Calculated properties

crystal  space group  case  theory  remark  result
InGa2AlP4  P3m1  -  GGA-PBEsol  -  min. optical phonon freq. at Γ (imag. as negative) 50.86 cm-1; average κL at 300 K 34.43 W/m·K; κL (⊥ c, 300 K) 40.11 W/m·K; direction-averaged lattice contribution to the thermal conductivity at 300 K with every element isotopically pure 35.32 W/m·K
SiGeC3  Cm  -  HSE  doubtful: the cell and its end members may not have kept one structure  alloy formation enthalpy from the C2/m parent compounds Si2C3 and Ge2C3 5.513 meV per atom
CaAuGaAl2  I4mm  -  PET-OMat-S (machine-learned potential)  -  arithmetic mean of the Voigt and Reuss shear moduli 36.40 GPa; Hill-averaged Young's modulus 93.63 GPa; elastic stiffness constant C11 103.2 GPa; elastic stiffness constant C12 48.63 GPa; elastic stiffness constant C13 55.14 GPa; elastic stiffness constant C33 141.9 GPa
CrW2CN2  C2  at 5 GPa  GGA-PBEsol  without LO-TO splitting  maximum zone-center phonon frequency (no LO-TO splitting) 743 cm-1